Simulation summary

an O vacancy near the interface of amorphous Hf0.5Zr0.5O2 on amorphous SiO2 (0.3 Å into the amorphous Hf0.5Zr0.5O2 from interface 1, total charge 0, reaction: the O vacancy + H2 → 2 H on its cations) was studied in HSE06 (remark: one path at one site in one model; the H2 is bound to the site; the reactants have a lower arrangement; not checked against measurements), where its forward barrier equals 0.15 eV and its reaction energy (final less initial state) equals -1.14 eV.
a near-interface Ge dangling bond with two O and one Ge back-bonds at GeO2 on Ge(001) (model 2) (1.1 Å into the amorphous GeO2 from interface 1, total charge 0, reaction: Ge-H + HF → Ge-F + H2) was studied in HSE06 (remark: one path at one site in one model; not checked against measurements), where its forward barrier equals 1.70 eV, its reverse barrier equals 1.29 eV and its reaction energy (final less initial state) equals 0.41 eV.
Within r2SCAN, an interfacial Ge dangling bond (Si₂Ge back-bonds) at SiO2 on unstrained Si0.5Ge0.5(001) (0.9 Å into the Si0.5Ge0.5 from interface 1, total charge 0, reaction: Ge-H + H2O → Ge-OH + H2) (remark: one path at one site in one model; not checked against measurements) is found to have a forward barrier of 2.20 eV, a reverse barrier of 0.89 eV and a reaction energy (final less initial state) of 1.31 eV.
Within HISS, the oxygen vacancy near the interface between amorphous Al2O3 and SnO(001) (2.7 Å into the amorphous Al2O3 from interface 1, total charge 0, reaction: the O vacancy + H2 → 2 H on its cations) (remark: one path at one site in one model; not checked against measurements) is found to have a forward barrier of 0.50 eV.
V_O defect in the interface region of HfSiO4 on Si(001) (0.4 Å into the amorphous HfSiO4 from interface 1, the upper (001) face of Si against HfSiO4, total charge 0, reaction: the O vacancy + H2 → 2 H on its cations) was studied in r2SCAN (remark: one path at one site in one model; not checked against measurements), where its forward barrier equals 0.77 eV, its reverse barrier equals 0.98 eV and its reaction energy (final less initial state) equals -0.21 eV.
the •Si≡O3 defect near the interface of SiO2 on Si-strained Si0.75Ge0.25(110) (4.3 Å into the amorphous SiO2 from interface 2, total charge 0, reaction: Si-F + H2O → Si-OH + HF) was studied in HSE06 (remark: one path at one site in one model; not checked against measurements), where its forward barrier equals 1.26 eV, its reverse barrier equals 0.76 eV and its reaction energy (final less initial state) equals 0.50 eV.
Within LC-ωPBE, a Si dangling bond (backed by three O) near the interface of SiO2 on Si(001) under 1.5% biaxial compression (3.6 Å into the amorphous SiO2 from interface 2, total charge 0, reaction: Si• + H2 → Si-H + H) (remark: one path at one site in one model; an end point may not be fully relaxed; the same calculation in HSE06 missed its lab check) is found to have a forward barrier of 0.52 eV, a reverse barrier of 0.28 eV and a reaction energy (final less initial state) of 0.25 eV.
an O vacancy near the interface of SiO2 on the polar faces of 4H-SiC (5.6 Å into the amorphous SiO2 from interface 2, the C face, (000-1), of 4H-SiC against SiO2, total charge 0, reaction: Si-Si + H2 → Si-H + H-Si) was studied in HSE06 (remark: one path at one site in one model; not checked against measurements), where its forward barrier equals 2.48 eV, its reverse barrier equals 2.94 eV and its reaction energy (final less initial state) equals -0.46 eV.
Within HSE06, •Si≡(Ge,O,Si) dangling bond near the interface of the HfO2/SiO2/Si0.75Ge0.25(001) stack with the Si0.75Ge0.25 strained to Si (0.6 Å into the Si0.75Ge0.25 from interface 1, the upper (001) face of Si0.75Ge0.25 against SiO2, total charge 0, reaction: Si-H + H2S → Si-SH + H2) (remark: one path at one site in one model; the molecule starts bonded to another atom; an end point may not be fully relaxed; the reactants have a lower arrangement; not checked against measurements) is found to have a forward barrier of 3.52 eV.